DFT results

atomic F adsorbed on bare NiSi(010), in the setting Pnma, whose b is the shortest axis, coverage 0.89 per nm² by RPBE (remark: not checked against measurements; the thin slab distorts; the surface is metastable, as it has a lower form) → energy of adsorption, negative when adsorption is favorable -5.21 eV, E_ads (vs. ½ F₂) -4.23 eV
AlMe2Cl adsorbed on chlorinated α-Al2O3(0001), with 5.1 terminal Cl and 5.1 bridging OH per nm², molecularly adsorbed at 0.73 per nm² by HSE06-D3//r²SCAN+rVV10 (remark: not checked against measurements; counts from the monomer, though the vapour can be largely dimers) → energy of adsorption, negative when adsorption is favorable -0.91 eV